crystal & space group & functional & real dielectric function ε1(633 nm) & ε2 at 633 nm \\
\hline
HfNi2Zn3 & P6/mmm, #191 & r2SCAN & -2.5 & 15 \\
BaCo2NdO5 & P4/mmm, #123 & r2SCAN+U & 3.9 & 0.81 \\
AgAuY & Cmcm, #63 & r2SCAN & 0.95 & 20 \\
Ag2MgZr & Fm-3m, #225 & r2SCAN & -2.1 & 16 \\
CaGa2Y & Amm2, #38 & r2SCAN & 2.6 & 14 \\
PtRhRuZr & Pmmm, #47 & r2SCAN & -2.2 & 20 \\
Bi3Te2Se & P-3m1 & r2SCAN+rVV10 & 30 & 32 \\
GeRhTa & Pnma, #62 & r2SCAN & 5.7 & 24 \\
epsilon-Fe2N-type CW2 & - & r2SCAN & 1.3 & 19 \\
Ruddlesden-Popper Co2O7Sr3 & - & r2SCAN+U & -1.6 & 11 \\
Co4Hf3Zn & R-3m, #166 & r2SCAN & 9.2 & 18 \\
Y2Pd2Cu & C2/m & r2SCAN & -2.5 & 14 \\